First-principles data

1. polar Pca2₁ HfO2 containing Gd on 6.25% of cation sites together with compensating O-site vacancies on 1.56% of O sites, film orientation (111), biaxial strain -2%, one Hf30Gd2O63 SQS, switching path: uniform, via Pbcm, oxygen through the cation planes: r²SCAN (remark: not checked against measurements) ΔEsw (switching barrier) 158.9 meV per formula unit, energy of the switched state relative to the initial state, with the dopant sites unchanged 9.7 meV per formula unit, Ps = ΔP/2 along the c axis 66.9 μC/cm2
2. bare TiN(100) surface, ordered monolayer of the phosphonic acid C11H25O4P (R-PO(OH)2 → RPO3H* + ½ H2, R = 11-hydroxyundecyl): optB88-vdW on rev-vdW-DF2 geometries (remark: not checked against measurements; a small difference, which magnifies errors) ΔE_rxn per additional molecule for a coverage change from 3.20 to 3.74 nm⁻² (exothermic if negative) -5.3 eV, ΔE_rxn per additional molecule for a coverage change from 3.74 to 4.48 nm⁻² (exothermic if negative) -4.9 eV
3. reaction MoCp2Cl2* → MoCpCl2* + (Cp)* on Mo(110) precovered with 14.3 Zn per nm², slab area 1.75 × 10⁻¹⁴ cm² per cell: harmonic transition-state theory on RPBE//rev-vdW-DF2 (remark: the path may rise further; only an estimate, as no saddle converged; may be too fast, as any rise to the separated fragments isn't counted) base-10 logarithm of the forward reaction rate constant in s⁻¹ at 200 °C -4.7, base-10 logarithm of the forward reaction rate constant in s⁻¹ at 300 °C -1.5, base-10 logarithm of the forward reaction rate constant in s⁻¹ at 400 °C 0.7, reactive sticking coefficient at 300 °C (log10) -18.9
4. alpha-alumina (space group R-3c), Cu_i, defect charge +2, spin moment 1 μB, 1×10²⁰ defects per cm³, phonon-electron scattering not included: HSE06 (partly with r²SCAN force constants) + T-matrix and Boltzmann transport (remark: the same calculation in r2SCAN missed its lab check on dopants that give free carriers; the defect's scattering is probably a little low; leaves out scattering by the defect's spin or reorientation) in-plane (⊥ c) lattice thermal conductivity at 300 K 26.1 W/mK, lattice thermal conductivity along the c axis at 300 K 27.2 W/mK
5. wurtzite AlN (space group P63mc), Si on Al's site next to a vacancy of N, net spin 1 μB at charge +1 and 0 μB at charge 0: HSE06 (remark: such values missed their lab check) emission FWHM at 0 K for electron capture in charge state +1 0.49 eV, emission bandwidth at 0 K for hole capture by a center of charge 0 0.53 eV
6. (101) surface of α-cristobalite SiO2 with 4.9 Q³ silanols/nm², band of the antisymmetric Si-O stretch of O bonded to two Si (one mode per cell) at the reacting site before the step O-SiMe3* + MoO2Cl2 → O-MoO2Cl* + SiMe3Cl (earlier: SiMe3(NMe2) binds at O-H and loses NMe2 as HNMe2), computational cell 1.6 nm² in area: r²SCAN+rVV10 (remark: not checked against measurements) IIR per cell (E ⊥ surface) 350 km/mol
7. NO substituting for Se in freestanding single-layer InSe: r²SCAN+rVV10 + spin-orbit coupling (remark: such values missed their lab check) acceptor ionization energy (0/-) 0.92 eV, charge-state transition level (0/-) under the CBM 1.13 eV, ε(0/-1) vs. vacuum -5.32 eV
8. hydroxylated ZnO(10-10) surface of wurtzite with 3.0 terminal OH, 3.0 bridging OH and 3.0 H2O molecules per nm², F atom (in F6Mo; bonded to Mo, and to Zn of the surface; one of 3 alike) of reacted MoF6 (turned into F6MoO (with O from the slab, on Zn)), areal coverage of 0.75 per square nanometer: HSE06 ΔSCF on r²SCAN+rVV10 geometries (remark: not checked against measurements; other products may be lower) EB(F 1s) − EB(F 1s, F bonded to Mo in MoF6 gas) -4.20 eV
9. amorphous In-Zn-O with In:Zn = 1:1, In atom (neighbours O at 2.10, 2.15, 2.18, 2.24 and 2.62 Å; H at 1.82 Å; nearest metal In at 3.26 Å; 1.82 Å from the defect) at an O vacancy holding one H (charge -1; as H on metal; the missing O was bonded to 1 In and 3 Zn; nearest metals Zn at 2.2 Å, Zn at 2.2 Å, Zn at 2.2 Å, In at 2.3 Å and Zn at 2.7 Å): HSE06 ΔSCF on r²SCAN geometries (remark: not checked against measurements; a learned potential made the glass; it may ionize in a larger cell; metals trap two of the electrons, and in HSE06 such forms are almost never as stable as charge +1; without the cell's charged background, about 0.2 eV higher per unit of positive charge) In 3d core-level binding energy shift relative to the In average in the defect-free film -0.05 eV
10. hydroxyl-covered monoclinic HfO2(-111) with OH densities of 2.3 nm⁻² (terminal) and 2.3 nm⁻² (bridging), surface O atom (bonded to 2 Hf, and to Zr of the adsorbate; 0.7 Å below the adsorbate-free surface's top heavy atom) beside the adsorbed product of the step O-H* + O-Zr(NMe2)3* → (O)2Zr(NMe2)2* + HNMe2 (earlier: Zr(NMe2)4 binds at O-H and loses NMe2 as HNMe2), areal coverage of 0.76 per square nanometer: HSE06 ΔSCF on r²SCAN+rVV10 geometries (remark: its lab check passed, but had no case like this; the product may have lower forms) EB(O 1s) (adsorbate-free surface E_vac = 0, calibrated to one experimental line) 534.74 eV, O 1s binding energy shift relative to the substrate peak -0.45 eV
11. tungsten carbide (space group P-6m2), vacancy-mediated migration of Ir, W-site species + V_W pair, chemical-potential range cut off by elemental precipitation or spontaneous vacancies, stability against other compounds not imposed: RPBE on r²SCAN geometries (remark: the same calculation in r2SCAN missed its lab check; diffusion in real samples may be far faster) W-rich activation energy for diffusion via equilibrium vacancies 9.46 eV, C-rich activation energy for diffusion via equilibrium vacancies 9.06 eV
12. adsorbed SiH3N(CH3)2 splitting into adsorbed N(CH3)2 and SiH3 on Ni/Si-terminated NiSi(111) predosed with 0.6 iPr-dad per nm², 1.54 nm² cell, iPr-dad: 1,4-diisopropyl-1,4-diazabutadiene: rev-vdW-DF2 (remark: this method missed its lab check on clean surfaces' barriers; an adsorbed state may be short-lived) barrier height from the adsorbed reactant to the transition state 0.01 eV